First-principles data

With BEEF-vdW on rev-vdW-DF2 geometries, we obtain for an ordered monolayer of the phosphonic acid C11H25O3P (R-PO(OH)2 → RPO3H* + ½ H2, R = undecyl) on clean Cu(100) (5.26 molecules/nm², 2 per cell) (remark: this kind of calculation missed its lab check; such changes were mostly too negative; a proton has passed between the heads, so the equation gives their average form) a change in work function on coating of -0.67 eV.
With r2SCAN+rVV10 on rev-vdW-DF2 geometries, we obtain for an ordered monolayer of the aminosilane C16H21NSi (O-H* + R-SiMe2(NMe2) → O-SiMe2R* + HNMe2, R = biphenyl-4-yl) on hydroxylated α-quartz SiO₂(0001) (9.7 geminal silanols/nm²) (1.95 molecules/nm², 2 per cell) (remark: this kind of calculation missed its lab check; such changes were mostly too negative) a change in work function on coating (the step in the vacuum level, with no band bending) of -0.79 eV.
With rev-vdW-DF2, we obtain for an ordered monolayer of the thiol C11H22S (R-SH → RS* + H*, R = undec-10-enyl, H* on a surface anion) on clean (0001) facet of α-phase Al₂O₃ (3.41 molecules/nm², 2 per cell) (remark: this kind of calculation missed its lab check; such changes were mostly too negative) a change in work function on coating (the step in the vacuum level, with no band bending) of 1.30 eV.
With r2SCAN+rVV10 on rev-vdW-DF2 geometries, we obtain for an ordered monolayer of the amine C10H6F17N (R-NH2 → RNH2*, R = 1H,1H,2H,2H-perfluorodecyl) on clean anatase TiO₂(101) surface (3.45 molecules/nm², 2 per cell) (remark: this kind of calculation missed its lab check; such changes were mostly too negative) a change in work function on coating (the step in the vacuum level, with no band bending) of -0.99 eV.